Calculated properties

With DFT-PBE, we obtain for K3Ta2NbSe9 in P4/mmm (remark: doubtful: it includes the strain energy of another functional's geometry) a formation energy of -0.75 eV per atom. Calculations on ordered PtNiGe0.5Si1.5 in Pm with r2SCAN+rVV10 (remark: doubtful: it includes the strain energy of another functional's geometry) yield a formation energy of -0.52 eV per atom. Calculations on Sn6Si5C in P3m1 with DFT-PBEsol yield a formation energy of 0.48 eV per atom. Calculations on LaNi2BO6 in R32 with DFT-PBE yield a formation energy of -1.48 eV per atom. With PET-OMat-S+D3(BJ) (machine-learned potential), we obtain for Ga6Se5S in Cm a formation energy of -0.58 eV per atom. With DFT-r2SCAN, we obtain for NaLaHf2O6 in P4/mmm a formation energy of -3.60 eV per atom. With DFT-PBEsol, we obtain for TaNbN in Cm a formation energy of -1.09 eV per atom. Calculations on Pb2Si6C5Ge3 in P3m1 with PET-OMAD-S (machine-learned potential) (remark: doubtful: it includes the strain energy of another functional's geometry) yield a formation energy of 0.35 eV per atom. Calculations on Hg2Cd2O3S in P4/mmm with DFT-PBEsol yield a formation energy of -0.50 eV per atom. With PBE+U, we obtain for Li2CdFeO3 in P42/mnm a formation energy of -1.65 eV per atom. Calculations on Ba2HfPbO6 in P4/mmm with MACE-MPA-0 (machine-learned potential) yield a formation energy of -2.68 eV per atom. Calculations on Ca2ZrTaO6 in P4/mmm with DFT-r2SCAN yield a formation energy of -3.23 eV per atom. With DFT-PBE, we obtain for FeCu3 in P4/mmm a formation energy of 0.08 eV per atom. With DFT-PBE, we obtain for TiMoMn2 in Fm-3m a formation energy of -0.22 eV per atom. With revPBE, we obtain for ordered Sn0.5Si0.5O2 in P21 (remark: doubtful: it includes the strain energy of another functional's geometry) a formation energy of -1.93 eV per atom. Calculations on AgSbO3 in Fd-3m with DFT-r2SCAN yield a formation energy of -1.15 eV per atom.